First-principles data

At the r²SCAN with HSE06 band edges level, a vacant O site in α-ZnP<sub>2</sub>O<sub>6</sub> (site 8f at 0.15 0.49 0.46, in the growth that favours it most) (remark: further charges may be stable) shows a formation energy for E<sub>F</sub> in the middle of the band gap of 1.67 eV.
At the r²SCAN with HSE06 band edges level, As on Al's site in Al5As3S3 [Pmm2] (site 1a at 0 0 0, in the growth that favours it most) (remark: further charges may be stable) shows a formation energy for E<sub>F</sub> in the middle of the band gap of 1.57 eV.